## Rh2FeMn3As3 (#38)
r2SCAN results
crystal density: 8.11 g/cm³
cohesive energy: 4.18 eV/atom
electronic density of states at the Fermi level N(E_F): 0.448 per eV per atom

## TaSc2B6 (#191)
r2SCAN+rVV10 results
crystal density: 6.51 g/cm³
energy relative to the most stable decomposition products: -25 meV per atom
cohesive energy: 7.01 eV/atom
electronic density of states at the Fermi level N(E_F): 0.17 per eV per atom

## GeSe (#63)
r2SCAN+D4 results
crystal density: 4.74 g/cm³
electronic density of states at the Fermi level N(E_F): 0.072 per eV per atom
measured: GeSe (orthorhombic, Pnma): density 5.52 g/cm³

## Bi2Rh2Li3 (#160)
r2SCAN results
crystal density: 8.57 g/cm³
energy relative to the most stable decomposition products: 83 meV per atom
cohesive energy: 3.25 eV/atom
electronic density of states at the Fermi level N(E_F): 0.54 per eV per atom

## WLa6O12 (#148)
PBEsol results
crystal density: 6.75 g/cm³
energy relative to the most stable decomposition products: -15 meV per atom

## DyRh3Si2 (P6/mmm)
r2SCAN results
crystal density: 9.23 g/cm³
energy relative to the most stable decomposition products: 52 meV per atom
electronic density of states at the Fermi level N(E_F): 0.24 per eV per atom

## RbGe3As3 (#62)
r2SCAN results
crystal density: 4.52 g/cm³
energy relative to the most stable decomposition products: -9 meV per atom
cohesive energy: 3.26 eV/atom

## Ti8V15O56P (#146)
r2SCAN results
crystal density: 2.83 g/cm³
energy relative to the most stable decomposition products: 0 meV per atom
cohesive energy: 6.12 eV/atom

## BeNi (#221)
r2SCAN results
crystal density: 6.48 g/cm³
energy relative to the most stable decomposition products: -81 meV per atom
cohesive energy: 4.69 eV/atom
electronic density of states at the Fermi level N(E_F): 0.53 per eV per atom
measured: density 6.252 g/cm³ (X-ray density)

## SnAg2Ba2 (#15)
r2SCAN results
crystal density: 6.54 g/cm³
energy relative to the most stable decomposition products: 25 meV per atom
cohesive energy: 3.10 eV/atom
electronic density of states at the Fermi level N(E_F): 0.10 per eV per atom

## HfO (Fm-3m)
r2SCAN results
crystal density: 13.70 g/cm³
cohesive energy: 6.71 eV/atom
electronic density of states at the Fermi level N(E_F): 0.447 per eV per atom

## InBe15Ge16P32 (#81)
HSE06 results
crystal density: 3.53 g/cm³
energy relative to the most stable decomposition products: 23 meV per atom